Simulation summary

NbC (space group No. 225), vacancy-mediated migration of Pd, substitutional on the C site, paired with a C vacancy, chemical potentials limited by the elemental phases or spontaneous vacancy formation, competing compounds neglected by optB86b-vdW on r2SCAN geometries (remark: the same calculation in r2SCAN missed its lab check; diffusion in real samples may be far faster) => activation energy of diffusion with equilibrium vacancies (Nb-rich) 3.02 eV, activation energy of diffusion with equilibrium vacancies (C-rich) 3.14 eV